With WC, we obtain for AgHg₂AlS₄ (space group I-42m, no. 121) (remark: doubtful) a m_h* (harmonic average over directions) of 1.108 m_e.
With r2SCAN, we obtain for ZnZr₂Ti (space group P4/mmm, no. 123) an in-plane ρλ product of 9.038 10⁻¹⁶ Ω m² and a c-axis resistivity scaling figure of merit (ρ_0λ) of 12.75 10⁻¹⁶ Ω m².
Calculations on InAlPBi (space group Pmc2₁, no. 26) with r2SCAN yield a DOS near E_F (about ±0.2 eV) of 0.022 states/eV per atom.
With r2SCAN, we obtain for palladium(II) selenate (space group C2/c, no. 15) (remark: doubtful: it relaxed to a cell whose proportions differ from the given one's by over 8%) a heat of formation of -0.55 eV/atom.
Calculations on Cu3Au-type Mn₃Ge ((001)-plane biaxial strain: +2%, cell clamped out of plane) with HSE06 yield a magnetic moment of 3.26 μ_B/atom. In experiments on unstrained Mn3Ge (D0_22, I4/mmm), the saturation moment per atom is 0.23 μB (298 K, composition Mn3.4Ge).
With r2SCAN, we obtain for Na₂GeBr₂Cl₂ (space group Cmmm, no. 65) (uniaxial [010] strain of +1%) a wavenumber of the lowest-lying optical phonon at the Brillouin zone centre (negative if imaginary) of -34.89 cm-1, a ⟨ε_∞⟩ of 3.453 and a static refractive index n(0) averaged over directions of 1.858.
With PBEsol, we obtain for Na₂Li₂SnO₄ (space group C2/m, no. 12) (uniaxial [100] strain of +3%) an ε(0) of 8.0.
With r2SCAN, we obtain for Ga₂Al₂PAs₃ (space group Fmm2, no. 42) ((001) in-plane biaxial strain of -1.5%) a wavenumber of the lowest-lying optical phonon at the Brillouin zone centre (negative if imaginary) of 95.69 cm-1, a ⟨ε_∞⟩ of 9.256 and a static refractive index n(0) averaged over directions of 3.042.